| compound | symmetry | case | functional | remark | result |
|---|---|---|---|---|---|
| Mg2P2Se6 | C2/m | - | hybrid DFT (HSE06) | - | electronic permittivity 5.77; refractive index 2.40; birefringence 0.442; reflectance below the gap 0.170; electronic polarisability 35.3 Å³ per formula unit |
| CaNb4O11 | P6322 | - | DFT (r2SCAN) | - | volume 12.9 Å³/atom |
| orthorhombic SiO2 | Cmc2_1, No. 36 | - | DFT (r2SCAN) | - | percent change of axes for 1 percent of volume (a) 0.12; percent change of axes for 1 percent of volume (b) 0.39; percent change of axes for 1 percent of volume (c) 0.49 |
| BaCu2Se2 | Pnma | - | DFT (r2SCAN) | - | strongest infrared line 151 cm-1; strongest infrared line's intensity 168 km/mol; total infrared intensity 708 km/mol; highest polar longitudinal frequency 193 cm-1 |
| tetragonal Ba2HfVO6 | I4/mmm, No. 139 | - | r2SCAN+U | - | rms displacement along one axis at 298 K (Ba) 0.071 Å; rms displacement along one axis at 298 K (Hf) 0.055 Å; rms displacement along one axis at 298 K (V) 0.059 Å; rms displacement along one axis at 298 K (O) 0.078 Å |
| monoclinic Ag2PbO2 | C2/c, No. 15 | - | DFT (r2SCAN) | - | electronic permittivity 6.85; ionic permittivity 5.16; refractive index 2.62; birefringence 0.068; reflectance below the gap 0.200; electronic polarisability 13.9 Å³ per formula unit |
| La3CuSiS7 | P63 | - | DFT (r2SCAN) | signs depend on the cell's orientation | ions' part of the Pockels coefficient (r33) 1.04 pm/V; ions' part of the Pockels coefficient (r51) 0.03 pm/V; ions' part of the Pockels coefficient (r13) 0.00 pm/V; ions' part of the Pockels coefficient (r41) -0.16 pm/V |
| CeTi2O6 | C2/c | electrons | r2SCAN + spin-orbit coupling | The undoped crystal's own electrons and holes change the coefficient by 10 μV/K or more up to 10¹⁹ per cm³ at 900 K, and the second set's often at heavier doping and lower temperature too. Those values hang on the gap, and on giving electrons and holes the same relaxation time. r2SCAN usually makes a gap too narrow. HSE06 gives these bands a gap of 3.08 eV; The electrons are so heavy that they may hop rather than move in bands, which the calculation assumes | Seebeck coefficient at 900 K (doping 1e+18 per cm³) -77 μV/K; Seebeck coefficient at 900 K (doping 1e+19 per cm³) -716 μV/K; Seebeck coefficient at 900 K (doping 1e+20 per cm³) -530 μV/K; Seebeck coefficient at 900 K (doping 1e+21 per cm³) -331 μV/K |
| monoclinic In6S7 | P2_1/m, No. 11 | - | DFT (r2SCAN) | - | vibrational free energy (50 K) 30 meV/atom; vibrational free energy (100 K) 25 meV/atom; vibrational free energy (200 K) 3 meV/atom; vibrational free energy (298 K) -29 meV/atom; vibrational free energy (600 K) -171 meV/atom; vibrational free energy (1000 K) -419 meV/atom |
| orthorhombic ZnAlON | Pca2_1, No. 29 | - | DFT (r2SCAN) | without LO-TO splitting | top optical phonon 907 cm-1 |
| cubic Rb7NaSi8 | Pa-3, No. 205 | - | DFT (r2SCAN) | - | mean on site force constant (Rb) 24 N/m; mean on site force constant (Na) 48 N/m; mean on site force constant (Si) 123 N/m |
| RhAsSe | P213 | electrons | r2SCAN + spin-orbit coupling | The undoped crystal's own electrons and holes change the coefficient by 10 μV/K or more up to 10¹⁹ per cm³ at 900 K, and the second set's often at heavier doping and lower temperature too. Those values hang on the gap, and on giving electrons and holes the same relaxation time. r2SCAN usually makes a gap too narrow. HSE06 gives these bands a gap of 1.47 eV | Seebeck coefficient at 900 K (doping 1e+18 per cm³) -252 μV/K; Seebeck coefficient at 900 K (doping 1e+19 per cm³) -601 μV/K; Seebeck coefficient at 900 K (doping 1e+20 per cm³) -418 μV/K; Seebeck coefficient at 900 K (doping 1e+21 per cm³) -229 μV/K |